Simulation summary

* GaHf₂Zn₃ in No. 25: PBEsol isotropic aggregate VP 4.755 km s⁻¹, transverse sound velocity vt of the polycrystalline aggregate 2.826 km s⁻¹, θD^el 367.8 K
* B₆P₅Sb in No. 157: PET-OMat-S+D3(BJ) (machine-learned potential) isotropic aggregate VP 9.440 km s⁻¹, transverse sound velocity vt of the polycrystalline aggregate 6.083 km s⁻¹, θD^el 860.8 K
* C₃Nb₅Ta in No. 8: PBEsol isotropic aggregate VP 6.921 km s⁻¹, transverse sound velocity vt of the polycrystalline aggregate 3.816 km s⁻¹, θD^el 528.9 K
* In₂MgSr in No. 225: LDA isotropic aggregate VP 3.316 km s⁻¹, transverse sound velocity vt of the polycrystalline aggregate 1.639 km s⁻¹, θD^el 185.9 K
* GeMoO₄ in No. 109: PBEsol isotropic aggregate VP 7.759 km s⁻¹, transverse sound velocity vt of the polycrystalline aggregate 4.225 km s⁻¹, θD^el 643.2 K
* LuInC3N6 in R3: HSE06 isotropic aggregate VP 4.816 km s⁻¹, transverse sound velocity vt of the polycrystalline aggregate 2.534 km s⁻¹, θD^el 343.6 K
* NiSi₂Y₂Zn in No. 25: PBEsol isotropic aggregate VP 5.622 km s⁻¹, transverse sound velocity vt of the polycrystalline aggregate 3.147 km s⁻¹, θD^el 395.1 K
* Ba₃GeO₅ in No. 215: SevenNet-l3i5 (machine-learned potential) isotropic aggregate VP 4.440 km s⁻¹, transverse sound velocity vt of the polycrystalline aggregate 2.136 km s⁻¹, θD^el 263.4 K
* Ge₄PdPt₃Ti₄ in No. 215: BEEF-vdW isotropic aggregate VP 4.764 km s⁻¹, transverse sound velocity vt of the polycrystalline aggregate 2.372 km s⁻¹, θD^el 302.2 K
* Co₄RhTi in No. 216: MACE-MPA-0 (machine-learned potential) isotropic aggregate VP 6.036 km s⁻¹, transverse sound velocity vt of the polycrystalline aggregate 3.084 km s⁻¹, θD^el 445.3 K
* Au₅Sr in No. 216: PBEsol isotropic aggregate VP 3.267 km s⁻¹, transverse sound velocity vt of the polycrystalline aggregate 1.496 km s⁻¹, θD^el 185.4 K
* ordered Al₀.₂₅In₀.₇₅N in No. 215: PBEsol isotropic aggregate VP 6.120 km s⁻¹, transverse sound velocity vt of the polycrystalline aggregate 3.201 km s⁻¹, θD^el 441.6 K
* CuNiScSn in No. 216: PET-OMat-S (machine-learned potential) isotropic aggregate VP 4.809 km s⁻¹, transverse sound velocity vt of the polycrystalline aggregate 2.415 km s⁻¹, θD^el 321.4 K
* Hf5InPt4 in C2/m: PBEsol isotropic aggregate VP 3.617 km s⁻¹, transverse sound velocity vt of the polycrystalline aggregate 1.573 km s⁻¹, θD^el 192.9 K
* NiScSn in No. 216: PET-OMAD-S (machine-learned potential) isotropic aggregate VP 4.721 km s⁻¹, transverse sound velocity vt of the polycrystalline aggregate 2.337 km s⁻¹, θD^el 293.9 K
* F₄LaLu₃S₄ in No. 44: PBEsol isotropic aggregate VP 4.821 km s⁻¹, transverse sound velocity vt of the polycrystalline aggregate 2.527 km s⁻¹, θD^el 330.7 K
* Al₂Ga₄InP₄Sb₃ in No. 8: PET-OMat-S+D3(BJ) (machine-learned potential) isotropic aggregate VP 4.857 km s⁻¹, transverse sound velocity vt of the polycrystalline aggregate 2.721 km s⁻¹, θD^el 311.9 K
* Al₆CoCu₂Ir₂Ni in No. 107: HSE06 isotropic aggregate VP 6.045 km s⁻¹, transverse sound velocity vt of the polycrystalline aggregate 3.454 km s⁻¹, θD^el 490.3 K
* Hf₅O₆Zr in No. 174: PBEsol isotropic aggregate VP 5.755 km s⁻¹, transverse sound velocity vt of the polycrystalline aggregate 3.317 km s⁻¹, θD^el 474.9 K
* CsGaTe₂ in No. 84: LDA isotropic aggregate VP 2.100 km s⁻¹, transverse sound velocity vt of the polycrystalline aggregate 1.026 km s⁻¹, θD^el 94.95 K
* ordered GaP₀.₄As₀.₄Sb₀.₂ in No. 44: PBEsol isotropic aggregate VP 5.065 km s⁻¹, transverse sound velocity vt of the polycrystalline aggregate 2.933 km s⁻¹, θD^el 342.4 K
* InNiRuSc in No. 216: MACE-MPA-0 (machine-learned potential) isotropic aggregate VP 5.042 km s⁻¹, transverse sound velocity vt of the polycrystalline aggregate 2.517 km s⁻¹, θD^el 332.6 K
* Ni6BiSb in Cmmm: PBEsol isotropic aggregate VP 4.681 km s⁻¹, transverse sound velocity vt of the polycrystalline aggregate 2.092 km s⁻¹, θD^el 299.7 K
* ReMn2Ga in Fm-3m: HSE12 isotropic aggregate VP 6.341 km s⁻¹, transverse sound velocity vt of the polycrystalline aggregate 3.594 km s⁻¹, θD^el 519.2 K